First-principles data

Within CCSD(T)//PBE0-D3(BJ), the gas-phase reaction Te(SiMe3)Cl → TeCl + SiMe3 (remark: spin-orbit coupling is treated only roughly) is found to have a bond dissociation enthalpy at 298 K of 278.8 kJ/mol.
Within CCSD(T)//ωB97X-D3(BJ), the gas-phase dissociative electron attachment e⁻ + Hacac → acac + H⁻ (parent molecule: acetylacetone (enol), acac: the neutral radical of the acetylacetonato ligand) (remark: not checked against measurements) is found to have a thermochemical threshold energy at 0 K of 3.33 eV.
A Zn atom (neighbours O at 1.91, 1.98 and 2.06 Å; nearest metal Zn at 2.86 Å; 1.83 Å from the defect) with the most spin in its sphere at an O vacancy (charge +1; the missing O was bonded to 4 Zn; nearest metals Zn at 1.8 Å, Zn at 1.9 Å, Zn at 2.0 Å, Zn at 2.3 Å and Ga at 3.5 Å) in amorphous 1:1:4 indium-gallium-zinc oxide was studied in HSE06 on r2SCAN geometries (remark: a learned potential made the glass; this form is never the stable one in HSE06), where its net s spin on the atom (in its PAW sphere) equals 0.053 electrons, its net p spin on the atom (in its PAW sphere) equals 0.056 electrons and its net d spin on the atom (in its PAW sphere) equals 0.002 electrons.
C-doped t-HfO2 (P42/nmc, 6.25% C on cation sites) (relaxed lattice parameters and positions (zero stress), one Hf30C2O64 SQS, no configurational averaging) was studied in PBEsol (remark: not checked against measurements; the tetragonal cell is distorted, and is tetragonal only on average), where its calculated band gap (counting any defect levels) equals 4.02 eV.
MoCl5 adsorbed on a full inhibitor layer of thiophene (bound by thiophene → C4H4S*; 2.7 per nm²), less one molecule per cell, on bare W(110) slab (1.48 nm² periodic slab model) was studied in transition-state theory on rev-vdW-DF2//r2SCAN+rVV10 (remark: not checked against measurements; with estimated vibrations), where its Arrhenius activation energy of molecular desorption (400 °C) equals 3.95 eV, its log10 of the rate constant of molecular desorption in s⁻¹ (250 °C) equals -19.4, its log10 of the rate constant of molecular desorption in s⁻¹ (400 °C) equals -10.9 and its log10 of the rate constant of molecular desorption in s⁻¹ (550 °C) equals -5.5.
Within r2SCAN+rVV10, a neutral As atom on Si's site in H-covered Si(001)-2×1 (2.36 nm² cell) is found to have a mean length of the As atom's bonds to the host (in the sixth atomic layer) of 2.42 Å, a mean length of the As atom's bonds to the host (in the ninth atomic layer) of 2.42 Å and a mean length of the As atom's bonds to the host (in the top atomic layer, without that site's H) of 2.42 Å.
Within ωB97M-V/SMD//B3LYP-D4, the second intermediate in the aqueous cleavage of the Si-O bond of Si(OSi(OH)3)2(OH)-OSi(OH)3 (a cluster model of SiO2) by acid hydrolysis with H3O⁺ (3 further explicit waters, etchant at 1 mol/L, associative path; at this point: adduct) is found to have a Si-O Wiberg bond order (bond to the leaving group) of 0.34, an intrinsic atomic orbital charge on the central Si of 1.91 e and an intrinsic atomic orbital charge on the leaving O of -0.85 e.
the gas-phase reaction CoO → Co + O was studied in ωB97M(2)//PBE0-D3(BJ) (remark: not checked against measurements), where its reaction enthalpy at 298 K equals 416.4 kJ/mol.
A N atom occupying an O lattice site in α-beryllium monoxide (charge q = 0, spin moment 1 μ_B, n_def = 1×10²⁰ cm⁻³, orientationally averaged) was studied in PBEsol (partly with r2SCAN force constants) + T-matrix and Boltzmann transport (remark: the same calculation in r2SCAN missed its lab check; leaves out scattering by the defect's spin or reorientation), where its lattice thermal conductivity at 300 K (free paths limited by boundaries to 20 nm) equals 46.6 W/(m K), its lattice thermal conductivity at 300 K (free paths limited by boundaries to 100 nm) equals 104 W/(m K) and its lattice thermal conductivity at 300 K (free paths limited by boundaries to 1000 nm) equals 158 W/(m K).
Within HSE06, a vacancy of O in monoclinic HfO2 (P21/c) (charge +1, spin 1/2, on the O site with 3 Hf at a mean 2.08 Å, about C1 symmetry, nucleus: Hf with 7 O at 2.04 to 2.24 Å, 6.25 Å from the atom with the most spin) is found to have a net spin on the atom (in its Voronoi cell) of 0.004 electrons and a net d spin on the atom (in its PAW sphere) of 0.002 electrons.
An Al atom occupying a Cd lattice site in zinc blende cadmium monosulfide was studied in r²SCAN, where its distance from the Al atom to its nearest neighbour, S (charge +1) equals 2.29 Å and its displacement of the Al atom from the lattice site (charge +1) equals 0.01 Å.
Within r2SCAN-D4/SMD//B3LYP-D4, the aqueous cleavage of the Si-N bond of Si(OH)3-NHSiH3 (a cluster model of silicon nitride) by water (helped by H2PO4⁻) (3 further explicit waters, etchant at 1 mol/L, associative path) (remark: this method missed its lab check; the change with temperature is unreliable; ωB97M-V's Si-N barriers are far below those from measured etch rates) is found to have a log10 of the Eyring rate per bond in s⁻¹ (80 °C, 1 mol/L of etchant) of 4.2 and a log10 of the Eyring rate per bond in s⁻¹ (160 °C, 1 mol/L of etchant) of 3.9.
Within ωB97M-V/SMD//B3LYP-D4 with no outer waters, the aqueous species Si(C6H4NO2)(OH)4⁻ (octahedral, singlet, ligand bound by 1 carboxyl O and 1 ring N; ligand, in any protonation state: picolinate) is found to have an intrinsic atomic orbital charge on Si of 1.81 e, an intrinsic atomic orbital charge on the picolinate ligand of -0.49 e, a mean intrinsic atomic orbital charge per hydroxide ligand of -0.58 e and an intrinsic atomic orbital charge on the most positive H of 0.386 e.
gaseous GaBr was studied in PBE0-D3(BJ), where its Ga-Br distance (centre to ligand) equals 2.367 Å, its intrinsic atomic orbital charge on the central Ga equals 0.32 e and its Bader charge on the central Ga equals 0.61 e.
Within r2SCAN+rVV10, Cu(acac)2 adsorbed on α-cristobalite SiO2(101) with 4.9 single silanols per nm² (non-dissociative adsorption, θ = 0.61 nm⁻²) is found to have a net Bader charge on the adsorbate of 0.10 e, a vacuum level shift on adsorption of -0.74 eV and a magnitude of the adsorbate's Hirshfeld spin moment of 0.99 μB.
one Cl atom replacing one O atom in amorphous In-Ga-Zn oxide (In:Ga:Zn atomic ratio 1:1:2) (O site with Ga–O = 1.90 Å, Zn–O = 2.08, 2.25 Å and In–O = 2.09 Å before defect formation) was studied in DD-PBE0 (remark: a learned potential made the glass; not checked against measurements; one site in one model), where its reaction energy of filling the O vacancy (negative if favourable) (from ½Cl2, charge 0 when empty and +1 when filled, Fermi level at the conduction band minimum) equals -1.05 eV and its reaction energy of filling the O vacancy (negative if favourable) (from ½Cl2, charge +2 when empty and +1 when filled, Fermi level at the conduction band minimum) equals -2.07 eV.
the gas-phase dissociative electron attachment e⁻ + Hdmamp → dmamp⁻ + H (parent molecule: 1-dimethylamino-2-methyl-2-propanol, dmamp: 1-dimethylamino-2-methyl-2-propoxyl radical) was studied in ωB97M-V//ωB97X-D3(BJ) (remark: not checked against measurements), where its thermochemical threshold energy at 0 K equals 2.52 eV.
Within LAK on r2SCAN geometries, an O atom (bonded to 2 In, 1 Ga and 1 Zn at 1.84 to 2.23 Å) in amorphous 4:2:3 indium-gallium-zinc oxide (pristine, quenched model 6) (remark: such values missed their lab check; a learned potential made the glass) is found to have a quadrupole coupling C_Q of ¹⁷O of -3.15 MHz.
Within ωB97M-V/SMD//B3LYP-D4 with no outer waters, the aqueous species GeCl2(OH)3⁻ (trigonal-bipyramidal coordination, total spin 0) is found to have a lowest Wiberg bond order from Ge to Cl of 0.42, a highest Wiberg bond order from Ge to Cl of 0.70 and a Wiberg bond order from Ge to hydroxide of 0.74.
the three-pulse thermal ALD process for CoSi2 with Co2(CO)8 first, SiH4 second and H2 third on Si-terminated CoSi2(111) (doses: 10 Pa for 2 s then 100 Pa for 10 s then 100 Pa for 10 s, with 5 s purges) was studied in a mean-field microkinetic model on RPBE//rev-vdW-DF2 (worse than guessing on published processes) (remark: this model missed its lab check; growth from the precursor alone may be false; the model has no sink for the precursor's carbon, so any that stays limits growth; no sign that the precursor is stable), where its highest temperature of the ALD window (scanned from 50 to 400 °C) equals 325 °C.
An O atom (bonded to 1 In and 3 Zn; 3.31 Å from the defect) at interstitial H (charge -1; as H on metal; nearest metals Ga at 1.6 Å, In at 2.3 Å, Zn at 2.7 Å, Ga at 3.0 Å and Ga at 3.0 Å) in InGaZnO4 (amorphous, low density, 4.75 g/cm³) was studied in r²SCAN (remark: not checked against measurements; a learned potential made the glass; usually not the lowest form at this charge; includes a lasting rearrangement of the glass; without the cell's charged background, about 0.2 eV higher per unit of positive charge; with the core hole its sign may differ), where its initial-state O 1s binding-energy shift (relative to its element's mean in the defect-free film) equals -0.04 eV and its initial-state O 1s binding-energy shift (relative to the same atom without the defect) equals -0.21 eV.
Within ωB97M-V//ωB97X-D3(BJ), the gas-phase dissociative electron attachment e⁻ + WCl5(NEtMe) → WCl4(NEtMe)⁻ + Cl (remark: not checked against measurements; far from the other functionals) is found to have a thermochemical threshold energy at 0 K of -1.00 eV.
Within ωB97M-V/SMD//B3LYP-D4 with 12 explicit outer waters, the aqueous [Zr(C2H4NO2)2(OH)2(H2O)2] complex (dodecahedral, singlet, ligand bound by 2 amine N and 2 carboxyl O; ligand, in any protonation state: glycinate) is found to have a total intrinsic atomic orbital charge on the outer waters of -0.11 e.
the protolysis reaction WCl6(g) + CH3CH(CH3)OH(g) → W(CH3CH(CH3)O)Cl5(g) + HCl(g) was studied in ωB97M-V//ωB97X-D3(BJ) (ωB97X-V for some structures), where its Eckart tunneling factor at the highest transition state (100 °C) equals 1.4, its Eckart tunneling factor at the highest transition state (200 °C) equals 1.3, its Eckart tunneling factor at the highest transition state (300 °C) equals 1.2 and its Eckart tunneling factor at the highest transition state (400 °C) equals 1.1.